{"formula": "Mg5O3", "sg": "P4/nmm", "xc": "DFT-r2SCAN", "net magnetization [μB per atom]": 0.00}
{"formula": "LiFe2O2(BO3)", "sg": "Pbam", "xc": "r2SCAN+U", "net magnetization [μB per atom]": 0.00}
{"formula": "BeGa2Te2", "sg": "P-3m1", "xc": "r2SCAN+rVV10", "ΔEf [eV per atom]": -0.30}
{"formula": "Ru2IrO6", "sg": "Pnnm", "xc": "DFT-r2SCAN", "V/N [Å3/atom]": 10.5}
{"formula": "Al5As4P", "sg": "C2", "xc": "r2SCAN+rVV10", "density ρ [g/cm^3]": 3.48, "energy relative to competing phases [meV atom⁻¹]": 2, "cohesive energy Ec [eV per atom]": 4.08}
{"formula": "IrOsB2", "sg": "P-6m2", "xc": "DFT-r2SCAN", "ΔEf [eV per atom]": -0.23}
{"formula": "AlLiH4", "sg": "Pnma", "xc": "DFT-r2SCAN", "remark": "the crystal is unstable", "energy cost of H2 loss [eV per molecule]": -0.01}
{"formula": "MgB12H9", "sg": "C2", "case": "(0 0 1) face", "xc": "DFT-r2SCAN", "remark": "may be polar", "surface formation energy [J m⁻²]": 0.57}